First-principles data

* an extra Na atom in amorphous GeO2, charge +1, mean over cells: r2SCAN+rVV10 on r2SCAN geometries (remark: not checked against measurements; a learned potential made the glass) effective migration barrier over 10 Å, measured from the lowest site 0.46 eV
* a-InGaZnO4, O atom (bonded to 1 In and 2 Ga; 3.01 Å from the defect) at an O vacancy (charge 0; the missing O was bonded to 3 In and 1 Ga; nearest metals In at 1.5 Å, In at 2.1 Å, Ga at 2.5 Å, In at 2.8 Å and Ga at 3.5 Å): DFT-r2SCAN (remark: not checked against measurements; a learned potential made the glass; with the core hole its sign may differ) initial-state O 1s core-level shift (CLS) from the mean O binding energy in the defect-free film -0.17 eV, O 1s binding energy shift without final-state effects, relative to the same atom in the absence of the defect -0.20 eV
* amorphous indium gallium oxide with an atomic In:Ga ratio of 1:1, Ga atom (neighbours O at 1.82, 1.83, 1.84 and 1.89 Å; nearest metal Ga at 2.99 Å), melt-quench model no. 1, without defects: HSE06 ΔSCF on r2SCAN geometries (remark: not checked against measurements; a learned potential made the glass) ΔBE(Ga 2p) relative to the Ga mean in the defect-free film 0.02 eV
* V_O + F near the interface of a-HfO2 on a-InGaZnO4, 1.1 Å deep in a-HfO2, measured from interface 1: HISS (remark: one site in one model; a nearby site is lower; a lower state of another sort isn't counted; a lower structure may be missing; includes a wider rearrangement of the stack; not checked against measurements) energy of reaction for passivation, atoms referenced to F2 molecules, Fermi energy at midgap of a-InGaZnO4 (negative = exothermic) -5.07 eV, defect passivation energy using HF precursor, 1/2 H2 released, mid-gap Fermi level of amorphous InGaZnO4 (negative = energy released) -2.03 eV